At the PBEsol level, La3SbBiAs (space group C2/c) shows a lowest optical-branch frequency at the BZ center (negative for an imaginary mode) of 62.37 cm⁻¹.
At the LDA level, YFrTe2 (space group P6_3/mmc) shows a lowest optical-branch frequency at the BZ center (negative for an imaginary mode) of 31.14 cm⁻¹.